Zr incorporated on the Hf sublattice (Zr_Hf) in HfNiAuAl (P-3m1) (1/8 substitution) was studied in DFT (PBEsol), where its DOS near E_F (about ±0.4 eV) equals 0.453 states/eV per atom.